Within rev-vdW-DF2, HI adsorbed on Mo(110) precovered with 2.3 (Cp) per nm² (1.75 nm² cell) is found to have a smallest bond length between I of the adsorbate and Mo of the surface of 2.85 Å and an I-H bond length of the adsorbed species of 1.83 Å.